Ca2Ni6YZn9 in P6/mmm by r2SCAN meta-GGA => reflectance dip wavelength 430 nm, reflectance R(λ_dip) 49 %
SrYMg4 in F-43m by r2SCAN meta-GGA => reflectance dip wavelength 520 nm, reflectance R(λ_dip) 38 %
LiO8 in R-3m by r²SCAN+rVV10 => reflectance dip wavelength 660 nm, reflectance R(λ_dip) 3 %
Cu6Al5 in Cmmm by r2SCAN meta-GGA => reflectance dip wavelength 700 nm, reflectance R(λ_dip) 59 %
Zn6Ga2Al in P-1 by r2SCAN meta-GGA => reflectance dip wavelength 610 nm, reflectance R(λ_dip) 82 %
CaRu2Sb2 in I4/mmm by r2SCAN meta-GGA => reflectance dip wavelength 400 nm, reflectance R(λ_dip) 31 %
AuC2Hf4In in P-6m2 by r2SCAN meta-GGA => reflectance dip wavelength 470 nm, reflectance R(λ_dip) 38 %
NiP2Ti6 in P-62m by r2SCAN meta-GGA => reflectance dip wavelength 420 nm, reflectance R(λ_dip) 47 %
Mg2RhAu in Fm-3m by r2SCAN meta-GGA => reflectance dip wavelength 520 nm, reflectance R(λ_dip) 45 %
Sc3PdPt2 in P-3m1 by r2SCAN meta-GGA => reflectance dip wavelength 440 nm, reflectance R(λ_dip) 17 %
Ga4HfNi2Sc in Amm2 by r2SCAN meta-GGA => reflectance dip wavelength 400 nm, reflectance R(λ_dip) 44 %
MnFe2Rh3 in P4/mmm by r2SCAN meta-GGA => reflectance dip wavelength 420 nm, reflectance R(λ_dip) 57 %
MoNb2Se6 in C2/m by r²SCAN+rVV10 => reflectance dip wavelength 420 nm, reflectance R(λ_dip) 33 %
Ba2IrCuGa6 in R-3m by r2SCAN meta-GGA => reflectance dip wavelength 670 nm, reflectance R(λ_dip) 52 %
GeS4Y5 in I4/m by r2SCAN meta-GGA => reflectance dip wavelength 660 nm, reflectance R(λ_dip) 14 %
Ru3Si2Th in P6/mmm by r2SCAN meta-GGA => reflectance dip wavelength 470 nm, reflectance R(λ_dip) 45 %
Ag5InSn2 in I4/mmm by r2SCAN meta-GGA => reflectance dip wavelength 550 nm, reflectance R(λ_dip) 69 %
Ru3Y4 in I-43m by r2SCAN meta-GGA => reflectance dip wavelength 480 nm, reflectance R(λ_dip) 43 %
AuGaY2 in Amm2 by r2SCAN meta-GGA => reflectance dip wavelength 660 nm, reflectance R(λ_dip) 53 %
Cu3EuMn4O12 in Im-3 by r²SCAN+U => reflectance dip wavelength 600 nm, reflectance R(λ_dip) 23 %
NiTa2Te6 in C2/m by r²SCAN+rVV10 => reflectance dip wavelength 480 nm, reflectance R(λ_dip) 35 %
Sr2AgAu3Sb4 in P-4m2 by r²SCAN+rVV10 => reflectance dip wavelength 670 nm, reflectance R(λ_dip) 42 %
AuPoRb3 in P6_3/m by r²SCAN+rVV10 => reflectance dip wavelength 610 nm, reflectance R(λ_dip) 10 %
B2 RhGa in Pm-3m by r2SCAN meta-GGA => reflectance dip wavelength 640 nm, reflectance R(λ_dip) 42 %